Simulation summary

When orthorhombic Pd3NiZr4Sb4 (Fmm2) is calculated with r2SCAN+rVV10, the volume is 22 Å^3/atom.